Computed values

Crystal  Space group  Method  Result  measured
LuHfNbO$_{6}$ (lutetium hafnium niobium oxide)  C2/c  r2SCANh  theoretical bandgap 5.04 eV  -
BaCrHO2  Cm  DFT-r2SCAN  largest atomic magnetic moment 2.19 μB; saturation magnetisation μ_0M_s 0.00 T; energy by which FM order is favored over the best competing order -172 meV per magnetic atom  -
kyawthuite (BiSbO$_{4}$)  C2/c  DFT-r2SCAN  theoretical density 8.31 g/cm³; cohesive energy E$_{c}$ 4.21 eV per atom  -
FeCl$_{2}$ (iron chloride)  R$\bar{3}$m  r2SCAN+rVV10  formation energy -1.15 eV per atom  formation enthalpy = -342.67 kJ/mol (298 K)
KTiNbO5  P21/m  DFT-HSE06  theoretical bandgap 4.46 eV  KTiNbO5 (Pnma): band gap = 3.6 eV (powder)
Lu(OH)3·H2O  P1  r2SCAN+D4  volume per atom 8.4 Å³ per atom  -
intermetallic Ni$_{3}$In$_{2}$  P6$_{3}$/mmc  BEEF-vdW  theoretical density 8.44 g/cm³; density of states at the Fermi energy 0.32 per eV per atom  -
NdSb  Fm-3m  DFT-r2SCAN  formation energy -1.45 eV per atom  formation enthalpy = -58.8 kcal/mol (NaCl type)